First-principles data

Mn on the Ni site at the (101) twin boundary in MnP-type NiSi, 0.99 solute atoms per nm² by DFT (LDA) (remark: a lower structure may exist; the solute's site lies off the boundary plane) => magnetic moment of the Mn solute 2.68 μB